| Compound | Symmetry | System | Theory | Result |
|---|---|---|---|---|
| orthorhombic InSnF₅ | Immm | biaxially strained by +0.75% in the (001) plane | r2SCAN | d_max from F to its first coordination shell 2.076 Å; out-of-plane strain normal to (001) -0.193 % |
| Hf2Al | P63/mmc | - | PBEsol | lowest optical phonon frequency at Γ (imaginary shown as negative) 79.40 1/cm; e-ph resistivity at 300 K (I ∥ ab) 44.99 micro-ohm cm; c-axis ρ_e-ph at 300 K 34.87 micro-ohm cm; total EPC strength λ 0.544; mean free path of electrons at 300 K 3.142 nm |